Simulation summary

Crystal	System	Theory	Remark	Decadic logarithm of the fraction of reactive collisions in the infinite-pressure limit at 100 °C	Decadic logarithm of the fraction of reactive collisions in the infinite-pressure limit at 200 °C	Decadic logarithm of the fraction of reactive collisions in the infinite-pressure limit at 300 °C	Decadic logarithm of the fraction of reactive collisions in the infinite-pressure limit at 400 °C
gas-phase reaction of TaI5 with Al(N(CH3)2)3 giving Ta(N(CH3)2)I4 and Al(N(CH3)2)2I by ligand exchange	-	transition-state theory with Eckart tunneling on ωB97M-V//ωB97X-D3(BJ)	not checked against measurements; in ωB97M-V at 300 °C it's limited by collisions, so only an upper bound; one step's saddle wasn't found in DFT; overstated, as the saddle lies below the reactants	0.0	0.0	-0.1	-0.5
the gas-phase ligand exchange ZrF4 + SiH2Cl2 → ZrHF3 + SiHCl2F	-	transition-state theory with Eckart tunneling on ωB97M-V//ωB97X-D3(BJ)	not checked against measurements	-14.9	-12.9	-11.6	-10.6
gas-phase ligand exchange Nb((CH3)3CN)(N(CH3)2)3 + SiH2I2 → Nb((CH3)3CN)(N(CH3)2)2I + SiH2IN(CH3)2	-	transition-state theory with Eckart tunneling on ωB97M-V//ωB97X-D3(BJ)	not checked against measurements; overstated, as the saddle lies below the reactants	-2.3	-3.5	-4.2	-4.6
the gas-phase ligand exchange GeH2Cl2 + BH3 → GeH3Cl + BH2Cl	-	transition-state theory with Eckart tunneling on ωB97M-V//ωB97X-D3(BJ)	not checked against measurements	-9.4	-8.3	-7.6	-7.0
the gas-phase silylation Ti(CH3)2Cp2 + SiH4 → Ti(SiH3)(CH3)Cp2 + CH4	-	transition-state theory with Eckart tunneling on ωB97M-V//ωB97X-D3(BJ)	not checked against measurements	-22.8	-19.1	-16.8	-15.1
the gas-phase ligand exchange Sn(N(CH3)2)4 + Si2H6 → SnH(N(CH3)2)3 + CH3N(CH3)SiH2SiH3	-	transition-state theory with Eckart tunneling on ωB97M-V//ωB97X-D3(BJ)	not checked against measurements	-10.7	-9.7	-9.0	-8.4
Ta(CH3O)4(HCHO) + H2 abstraction channel of the gas-phase H + Ta(CH3O)5 reaction	-	transition-state theory with Eckart tunneling on ωB97M-V//ωB97X-D3(BJ)	not checked against measurements	-5.4	-4.9	-4.5	-4.2
homogeneous gas reaction in which ReF6 and AlI3 swap ligands to yield ReF5I and AlFI2	-	transition-state theory with Eckart tunneling on ωB97M-V//ωB97X-D3(BJ)	not checked against measurements; overstated, as the saddle lies below the reactants; strong spin-orbit coupling is left out	-6.4	-6.3	-6.2	-6.2
the gas-phase silylation Cu(acac)2 + SiH2Cl2 → Cu(SiHCl2)(acac) + Hacac	Hacac: acetylacetone (enol), acac: acetylacetonate	transition-state theory with Eckart tunneling on ωB97M-V//ωB97X-D3(BJ)	not checked against measurements	-24.5	-20.5	-17.9	-16.0
the gas-phase oxidative addition Ru(chd)(CO)2 + H2S → RuH(chd)(SH)(CO)2	chd: 1,3-cyclohexadiene	transition-state theory with Eckart tunneling on ωB97M-V//ωB97X-D3(BJ)	this method missed its lab check on rates; overstated, as the saddle lies below the reactants; may be far slower at low pressure	-0.9	-1.7	-2.2	-2.6
gas-phase protolysis Ru(CH3)Cp(CO)2 + N2H4 → Ru(NH2NH)(CH3)(CO)2 + CpH	-	transition-state theory with Eckart tunneling on ωB97M-V//ωB97X-D3(BJ)	this method missed its lab check on rates	-21.2	-18.0	-15.8	-14.3
protolytic elimination of HCl from Sn(CH3O)3Cl + CH3OH to form Sn(CH3O)4 in the gas phase	-	transition-state theory with Eckart tunneling on ωB97M-V//ωB97X-D3(BJ)	this method missed its lab check on rates	-11.0	-9.8	-9.1	-8.5
the gas-phase protolysis TiBr2Cl2 + HCl → TiBrCl3 + HBr	-	transition-state theory with Eckart tunneling on ωB97M-V//ωB97X-D3(BJ)	this method missed its lab check on rates	-12.4	-10.6	-9.3	-8.4
homogeneous gas reaction in which Pt(CH3)2(CO)2 oxidatively adds SiH2Cl2 to afford PtH(SiHCl2)(CH3)2(CO)2	-	transition-state theory with Eckart tunneling on ωB97M-V//ωB97X-D3(BJ)	this method missed its lab check on rates; may be far slower at low pressure	-16.6	-14.4	-12.9	-11.8
the gas-phase addition WOCl4 + HBr → W(OH)BrCl4	-	transition-state theory with Eckart tunneling on ωB97M-V//ωB97X-D3(BJ)	not checked against measurements; may be far slower at low pressure	-17.1	-14.4	-12.6	-11.3
the gas-phase abstraction Co(Me-amd)2 + CH3 → Co(CH3NC(CH2)NCH3)(Me-amd) + CH4	Me-amd: N,N'-dimethylacetamidinate	transition-state theory with Eckart tunneling on ωB97M-V//ωB97X-D3(BJ)	not checked against measurements	-9.1	-8.2	-7.5	-6.9